According to LDA, Cd$_5$SSe$_2$Te$_2$ [R3m, No. 160] (remark: doubtful: it includes the strain energy of another functional's geometry) has a formation energy per atom of -0.38 eV atom⁻¹.
According to r2SCAN, Sn$_2$Ge$_3$Se$_2$Te$_2$S [Cm, No. 8] has a formation energy per atom of -0.16 eV atom⁻¹.
At the r2SCAN+D3(BJ) level, CdIn$_2$SnO$_6$ [R3, No. 146] shows a formation energy per atom of -1.77 eV atom⁻¹.
According to r2SCAN-L, Ga$_2$Al$_2$BP$_5$ [R3m, No. 160] has a formation energy per atom of -0.43 eV atom⁻¹.
At the LDA level, Ba$_2$Sr$_2$As$_2$O [I4/mmm, No. 139] (remark: doubtful: it includes the strain energy of another functional's geometry) shows a formation energy per atom of -1.78 eV atom⁻¹.
According to HSE06+D3(BJ), AlGa$_2$P$_3$Ge$_3$S$_3$ [P31m, No. 157] has a formation energy per atom of -0.46 eV atom⁻¹.
According to rev-vdW-DF2, Na2TlTaSe4 [I-42m] has a formation energy per atom of -0.86 eV atom⁻¹.
According to PBEsol, GaSbO4 [P2/c] has a formation energy per atom of -1.65 eV atom⁻¹.
At the HSE06 level, LiScNiSi [F$\bar{4}$3m, No. 216] shows a formation energy per atom of -0.70 eV atom⁻¹.
At the optB86b-vdW level, CaPd$_2$As$_2$P$_2$ [Immm, No. 71] shows a formation energy per atom of -0.39 eV atom⁻¹.
According to rev-vdW-DF2, Y$_5$SbAs$_4$ [Immm, No. 71] (remark: doubtful: it includes the strain energy of another functional's geometry) has a formation energy per atom of -1.51 eV atom⁻¹.
At the HSE06 level, Zr2TaIr [P42/mmc] shows a formation energy per atom of -0.48 eV atom⁻¹.
At the PBEsol level, TiWTaC$_3$ [Imm2, No. 44] shows a formation energy per atom of -0.57 eV atom⁻¹.
According to PET-OMat-S (machine-learned potential), MnNi2 [Fd-3m] (remark: not the ground state) has a formation energy per atom of -0.03 eV atom⁻¹.
At the r2SCAN level, TlRbSe [F$\bar{4}$3m, No. 216] shows a formation energy per atom of -0.79 eV atom⁻¹.
According to PBEsol, Sc4Pd3PtBi4 [P-43m] has a formation energy per atom of -0.89 eV atom⁻¹.
According to HSE06, CsAlC$_2$S$_5$O [P1, No. 1] has a formation energy per atom of -0.53 eV atom⁻¹.
At the PBEsol level, Li$_2$PtS$_2$ [Cmc2$_1$, No. 36] shows a formation energy per atom of -0.94 eV atom⁻¹.
According to optB86b-vdW, ZnIn$_2$S$_2$Te$_2$ [P1, No. 1] (remark: doubtful: it includes the strain energy of another functional's geometry) has a formation energy per atom of -0.51 eV atom⁻¹.
According to PBEsol, AgMgBO$_3$ [P$\bar{1}$, No. 2] has a formation energy per atom of -1.96 eV atom⁻¹.
At the OFR2 level, ScZn$_2$Si [P4/mmm, No. 123] shows a formation energy per atom of -0.38 eV atom⁻¹.
In experiments on GaSb (zincblende, F-43m), the formation enthalpy is -44 kJ/mol, or -0.228 eV/atom (298 K). At the PBEsol level, GaSb [R-3m] shows a formation energy per atom of -0.05 eV atom⁻¹.
According to RPA@r2SCAN, V$_2$CSn MAX phase has a formation energy per atom of -0.40 eV atom⁻¹.
According to AM05, BaBi$_2$Al$_2$O$_7$ [R32, No. 155] has a formation energy per atom of -2.14 eV atom⁻¹.